DFT results

amorphous InGaZnO4 of low density (4.75 g/cm³), O atom (bonded to 1 In and 2 Ga; 3.37 Å from the defect) at interstitial H (charge +1; as a hydroxyl; nearest metals Ga at 2.5 Å, Ga at 2.5 Å, Zn at 2.6 Å, In at 2.9 Å and In at 3.2 Å); r2SCAN (remark: such values missed their lab check; a learned potential made the glass; the structure isn't a minimum in HSE06); ¹⁷O quadrupole coupling C_Q (eQV_zz/h) 5.28 MHz; quadrupolar asymmetry 0.43